{"compound": "Bi12GeO20", "space_group": "I23, No. 197", "measured": "refractive index 2.54 (single crystal, at 660 nm)", "method": "r2SCAN", "powder d_eff [pm/V]": 3.65, "maximum SHG coefficient d for parallel pump and harmonic polarizations [pm/V]": 4.99, "RI": 2.384, "nonlinear optical Miller delta δM [pm/V]": 0.036}
{"compound": "ZnAs2", "space_group": "I4122", "method": "r2SCAN", "powder d_eff [pm/V]": 0.00, "maximum SHG coefficient d for parallel pump and harmonic polarizations [pm/V]": 0.00}
{"compound": "Sr2MgSb2", "space_group": "Cmc21", "method": "r2SCAN", "powder d_eff [pm/V]": 11.9, "maximum SHG coefficient d for parallel pump and harmonic polarizations [pm/V]": 19.2, "nonlinear optical Miller delta δM [pm/V]": 0.030}
{"compound": "KAg2SbS4", "space_group": "I-42m, No. 121", "method": "r2SCAN", "powder d_eff [pm/V]": 20.0, "maximum SHG coefficient d for parallel pump and harmonic polarizations [pm/V]": 27.3, "nonlinear optical Miller delta δM [pm/V]": 0.154}
{"compound": "cesium lead fluoride", "space_group": "R3c, No. 161", "method": "r2SCAN", "powder d_eff [pm/V]": 0.92, "maximum SHG coefficient d for parallel pump and harmonic polarizations [pm/V]": 1.68, "nonlinear optical Miller delta δM [pm/V]": 0.163}
{"compound": "CdBeTe2", "space_group": "I-42d, No. 122", "method": "r2SCAN", "powder d_eff [pm/V]": 27.3, "maximum SHG coefficient d for parallel pump and harmonic polarizations [pm/V]": 37.3, "nonlinear optical Miller delta δM [pm/V]": 0.106}
{"compound": "ordered Sb2Se1.5S1.5", "space_group": "Pmc21, No. 26", "method": "r2SCAN", "powder d_eff [pm/V]": 11.4, "maximum SHG coefficient d for parallel pump and harmonic polarizations [pm/V]": 19.5, "nonlinear optical Miller delta δM [pm/V]": 0.006}
{"compound": "GaSnIrS2", "space_group": "Cm", "method": "r2SCAN", "powder d_eff [pm/V]": 105, "maximum SHG coefficient d for parallel pump and harmonic polarizations [pm/V]": 161, "nonlinear optical Miller delta δM [pm/V]": 0.092}
{"compound": "Sr2MgSnO5", "space_group": "Cmc21, No. 36", "method": "r2SCAN", "powder d_eff [pm/V]": 1.45, "maximum SHG coefficient d for parallel pump and harmonic polarizations [pm/V]": 2.48, "nonlinear optical Miller delta δM [pm/V]": 0.080}
{"compound": "GeTa2O6", "space_group": "Cc, No. 9", "method": "r2SCAN", "powder d_eff [pm/V]": 3.65, "maximum SHG coefficient d for parallel pump and harmonic polarizations [pm/V]": 8.54, "nonlinear optical Miller delta δM [pm/V]": 0.047}
{"compound": "Cd2ZnS3", "space_group": "Imm2, No. 44", "method": "r2SCAN", "powder d_eff [pm/V]": 11.8, "maximum SHG coefficient d for parallel pump and harmonic polarizations [pm/V]": 17.2, "nonlinear optical Miller delta δM [pm/V]": 0.129}
{"compound": "Bi4GeS7", "space_group": "Cm, No. 8", "method": "r2SCAN", "powder d_eff [pm/V]": 49.9, "maximum SHG coefficient d for parallel pump and harmonic polarizations [pm/V]": 88.2, "nonlinear optical Miller delta δM [pm/V]": 0.022}
{"compound": "SrLaMgTaO6", "space_group": "Pc", "method": "r2SCAN", "powder d_eff [pm/V]": 2.24, "maximum SHG coefficient d for parallel pump and harmonic polarizations [pm/V]": 3.24, "nonlinear optical Miller delta δM [pm/V]": 0.070}
{"compound": "magnesium sulfide", "space_group": "R3m, No. 160", "method": "r2SCAN", "powder d_eff [pm/V]": 0.78, "maximum SHG coefficient d for parallel pump and harmonic polarizations [pm/V]": 1.01, "nonlinear optical Miller delta δM [pm/V]": 0.037}
{"compound": "cobalt phosphosulfide", "space_group": "Pca21, No. 29", "method": "r2SCAN", "powder d_eff [pm/V]": 22.6, "maximum SHG coefficient d for parallel pump and harmonic polarizations [pm/V]": 45.1, "nonlinear optical Miller delta δM [pm/V]": 0.006}
{"compound": "Ta9VO25", "space_group": "I-4, No. 82", "method": "r2SCAN", "powder d_eff [pm/V]": 1.06, "maximum SHG coefficient d for parallel pump and harmonic polarizations [pm/V]": 1.45, "nonlinear optical Miller delta δM [pm/V]": 0.020}